[r2SCANh] HgSb2SeSCl2 (Cm): calculated band-gap energy = 1.34 eV
[r2SCAN] Sr2CaRuO6 (I4/m), -0.8% biaxial strain in the (001) plane: density of states N(E) averaged over approximately E_F ± 0.2 eV = 0.283 states/eV per atom, spin polarization P close to the Fermi level = 99.99 %, maximum local spin moment = 1.197 μ_B, elastic strain energy = 1.026 meV atom⁻¹, mean biaxial stress (tension positive) = -1.698 GPa
[B3LYP] SiS2 (C2/m): calculated band-gap energy = 2.24 eV
[HSE06] magnesium lanthanum lutetium oxide (Mg2La3LuO8) (Amm2): calculated band-gap energy = 4.12 eV
[PBEsol+D3] NaInO2 (R-3m), -2.4% uniaxial strain along [1-100], other dimensions held: elastic strain energy = 5.201 meV atom⁻¹, axial stress under uniaxial loading (tensile positive) = -5.726 GPa
[PBEsol] Be4FeSn intermetallic (F-43m): G_VRH = 99.77 GPa, modulus of elasticity (Hill average) = 246.3 GPa, elastic modulus C11 = 311.3 GPa, elastic modulus C12 = 76.08 GPa, elastic modulus C44 = 89.38 GPa
[mBJ] calcium metavanadate (CaV2O6) (C2/m): calculated lowest direct band-gap energy E_dir = 3.744 eV
[PBEsol] GeSiO4 (P-42_1m), +1.6% biaxial strain in the (100) plane: elastic strain energy = 6.313 meV atom⁻¹, mean biaxial stress (tension positive) = 7.628 GPa
[PBEsol] UPt2Al3 intermetallic (P6/mmm) (remark: not the ground state): magnetization M = 0.30 μB per atom
[RPA@r2SCAN] InGeTe2 (P4/mmm): relative energy vs. R-3m ordering = 11.52 meV atom⁻¹
[PBEsol] hafnium copper silicide (HfCuSi) (Pnma): calculated band-gap energy = 0.00 eV
[PBEsol] copper cobalt tin silicide (Cu4Co8Sn3Si) (R-3m): magnetization M = 0.02 μB per atom
[r2SCAN] lanthanum yttrium scandium oxide (LaY2Sc3O9) (Cm): E_form = -3.77 eV per atom
[HSE06] beryllium mercury lead selenide (BeHgPbSe4) (I-4): E_form = -0.38 eV per atom
[LDA] copper aluminum gallium telluride (CuAlGaTe4) (P222): density of states N(E) averaged over approximately E_F ± 0.2 eV = 0.489 states/eV per atom
[r2SCAN] Al4SSe5 (C2/m): theoretical density = 4.303 g/cm^3, avg. NN distance r_NN = 2.474 Å, lattice parameter along the a axis = 15.66 Å, cell length b = 3.637 Å, lattice parameter c = 7.495 Å, angle β between the conventional lattice vectors a and c = 104.8 °